Computed values

Task: estimate the r2SCAN+rVV10 result for Na2HgSnS4 in I-4.
Answer: net moment 0.0 μB/atom

Task: estimate the r²SCAN result for Heusler Rh2MnGe in Fm-3m.
Answer: net moment 1.3 μB/atom
Experiment gives Rh2MnGe (Fm-3m) a saturation moment per atom of 1.16 μB (L2_1 Heusler).

Task: estimate the r2SCAN+rVV10 result for As7 Cu1 In24 Se48 in P1, No. 1.
Answer: net moment 0.0 μB/atom

Q: What does r2SCAN+rVV10 give for Ge3 Sr1 in I4/mmm, No. 139?
A: The net moment is 0.0 μB/atom.

Q: What does r2SCAN+rVV10 give for fluorite-type CoSi<sub>2</sub> in Fm-3m, No. 225?
A: The net moment is 0.0 μB/atom.

Q: What does r²SCAN give for Ga1 Pt1 Zn2 in P6<sub>3</sub>/mmc, No. 194?
A: The net moment is 0.0 μB/atom.

Q: What does r²SCAN give for Pd1 Sb1 Zr1 in Pnma, No. 62?
A: The net moment is 0.0 μB/atom.

Task: estimate the HSE06 result for Ho3CuSnS7 in P63 (remark: 4f moments left out).
Answer: net moment 0.0 μB/atom

Q: What does r2SCAN+rVV10 give for S1 Se2 Y2 in Immm, No. 71?
A: The net moment is 0.0 μB/atom.

Task: estimate the r²SCAN result for O4 Si1 Zr1 in F-43m, No. 216.
Answer: net moment 0.0 μB/atom

Q: What does r²SCAN give for Cu2 Ge1 Hg1 S2 Se2 in C2, No. 5?
A: The net moment is 0.0 μB/atom.

Task: estimate the r²SCAN result for Sm8HfPd7Sb16 in I-4m2 (remark: 4f moments left out).
Answer: net moment 0.0 μB/atom

Q: What does r²SCAN give for O24 Pb7 Si1 Ti8 in Cm, No. 8?
A: The net moment is 0.0 μB/atom.

Q: What does r2SCAN0 give for Rb16Hg7TiF32 in P4/mmm?
A: The net moment is 0.0 μB/atom.

Task: estimate the r²SCAN result for Cu12IrO4(PO4)3 in P1.
Answer: net moment 0.0 μB/atom

Q: What does r²SCAN give for Mn1 Pt7 Rh16 in Cm, No. 8?
A: The net moment is 0.0 μB/atom.

Task: estimate the r²SCAN result for Al12 Pt7 Sr2 in P-6, No. 174.
Answer: net moment 0.0 μB/atom

Task: estimate the r2SCANh result for Mo1 N16 Ti7 Zn8 in P1, No. 1.
Answer: net moment 0.0 μB/atom

Q: What does r²SCAN give for Na1 O2 Y1 in C2/c, No. 15?
A: The net moment is 0.0 μB/atom.

Task: estimate the r²SCAN result for Fe3Co2Al3 in R3m.
Answer: net moment 0.0 μB/atom

Task: estimate the HSE06+D3 result for AgHg2AlTe4 in Pmn21.
Answer: net moment 0.0 μB/atom

Task: estimate the r2SCAN+rVV10 result for I1 O1 Sc1 in Pmmn, No. 59.
Answer: net moment 0.0 μB/atom

Task: estimate the r2SCAN+rVV10 result for Hf3 Nb1 O1 in Pm-3m, No. 221.
Answer: net moment 0.0 μB/atom

Q: What does HSE06 give for O9 Pr3 Re2 in P-1, No. 2 (remark: 4f moments left out)?
A: The net moment is 0.0 μB/atom.

Q: What does r²SCAN give for Sc4ZrN5 in I4/mmm?
A: The net moment is 0.0 μB/atom.

Q: What does r²SCAN give for half-Heusler MgPdSb in F-43m?
A: The net moment is 0.0 μB/atom.

Task: estimate the r2SCAN+rVV10 result for Al1 Ba2 Te4 in P2<sub>1</sub>/m, No. 11.
Answer: net moment 0.0 μB/atom

Task: estimate the r²SCAN result for Hf3 S8 Sr2 in C2/m, No. 12.
Answer: net moment 0.0 μB/atom

Q: What does r2SCAN+rVV10 give for M'-YTaO4 in P2/c?
A: The net moment is 0.0 μB/atom.

Task: estimate the r²SCAN result for Ce1 Co1 Sb2 in P4/nmm, No. 129 (remark: the magnetic order is undecided).
Answer: net moment 0.1 μB/atom

Task: estimate the r²SCAN result for fcc Tl.
Answer: net moment 0.0 μB/atom

Q: What does r2SCAN+U give for Fe1 Mg7 O16 Si4 in P-1, No. 2 (remark: the magnetic order is undecided)?
A: The net moment is 0.1 μB/atom.